With RPBE on rescaled r2SCAN geometries, we obtain for an additional S atom in a-WSi<sub>2</sub> (not ZPE-corrected, mean across cells) (remark: not checked against measurements; a most stable site has a host atom moved to another place, and a lower one may have been missed; a learned potential made the glass) a solution energy at the most stable site (per atom, from triplet S2 gas) of -0.43 eV.